- Hg8S3SeTe4 (space group P3m1), with the lattice vectors of Cd8S3SeTe4: LC-ωPBE calculated E_gap 3.94 eV
- Y2ScAg3O6 (space group C2/m): DD-r2SCANH calculated E_gap 4.37 eV
- Ta2VC3 (space group P-3m1): DFT-PBEsol calculated E_gap 0.00 eV
- Ga3B4P7 (space group I-4m2), under 1.5 GPa: DD-r2SCANH calculated E_gap 1.10 eV
- Sc4Ag4Al3In (space group Imm2): HISS calculated E_gap 0.00 eV
- Al2BP3 (space group I-4m2), +4.5% shear strain between [110] and [001]: DD-RSH-CAM calculated E_gap 1.52 eV
- Mn2FePb (space group P4/mmm): hybrid DFT (HSE06) calculated E_gap 0.00 eV
- Hf2TiSiC4 (space group P3m1): LDA (VWN) calculated E_gap 0.74 eV
- Nb2Pd3 (space group Immm), +1.5% uniaxial deformation along [010]: DFT (r2SCAN) calculated E_gap 0.00 eV
- HgP2 (space group Pna21), +1.5% strain along [001], no Poisson relaxation: DFT (LDA) calculated E_gap 1.00 eV
- Mg3ZnO4 (space group P-6m2), ε_biax = -0.75% in the (0001) plane: DFT (r2SCAN) calculated E_gap 3.07 eV
- HfCu4Al3 (space group P4/mmm): HISS calculated E_gap 0.00 eV
- PtSSe (space group C2/m): hybrid DFT (HSE06) calculated E_gap 1.21 eV
- Mg3CuAl3Ge2 (space group P-62m): hybrid DFT (HSE06) calculated E_gap 0.00 eV
- AgLiCdO2 (space group C2/m), with the lattice vectors of NaLiCdO2: hybrid DFT (HSE06) calculated E_gap 1.32 eV
- TaAuCuZn (space group F-43m), with the lattice vectors of HfAuCuZn: HSEsol calculated E_gap 0.00 eV
- TiSnS3Se (space group Cm): vdW-DF-cx+SOC calculated E_gap 0.00 eV
- TiMoS3Se (space group P3m1), +2.25% strain along [11-20], no Poisson relaxation: HSE06+D3(BJ) calculated E_gap 0.00 eV
- Al3NPAs (space group P3m1), under 16 GPa: DFT (r2SCAN) calculated E_gap 0.00 eV
- CaCd2Sb2 (space group P-3m1), at 8 GPa: hybrid DFT (HSE06) calculated E_gap 0.79 eV
- Ti2PtS2Se4 (space group P3m1), with the lattice vectors of Sn2PtS2Se4: DFT (LDA) calculated E_gap 0.00 eV
- TiIr7 (space group Fm-3m), ε_biax = +1% in the (001) plane: DFT-PBEsol calculated E_gap 0.00 eV
- Zn2BC2 (space group I4/mmm): hybrid DFT (HSE06) calculated E_gap 0.00 eV
- ZrGeO4 (space group I41/a), +1.5% biaxial strain in the (001) plane: hybrid DFT (HSE06) calculated E_gap 5.57 eV
- KRbMg3GeP4 (space group P2), -2.4% uniaxial deformation along [001]: hybrid DFT (HSE06) calculated E_gap 1.58 eV
- K5H4Br (space group Immm), with the lattice vectors of K5H4Cl: hybrid DFT (HSE06) calculated E_gap 4.66 eV
- O3-type NaCoO2, ε_biax = -2% in the (0001) plane: AM05+U calculated E_gap 2.37 eV
- LaYO3 (space group P3m1), -2.25% biaxial strain in the (0001) plane, other dimensions held: LDA (VWN) calculated E_gap 4.05 eV
- BeS (space group P-3m1), with the lattice vectors of BeSe: optB86b-vdW calculated E_gap 3.60 eV; vs observed: unstrained BeS (F-43m): band gap = 5.5 eV
- ilmenite-type TiMnO3: hybrid DFT (HSE06) (remark: not the ground state) calculated E_gap 3.51 eV
- MgZnSi (space group F-43m): hybrid DFT (HSE06) calculated E_gap 0.00 eV
- HfZrCSe (space group P63mc), with the lattice vectors of HfZrCS: LDA+SOC calculated E_gap 0.00 eV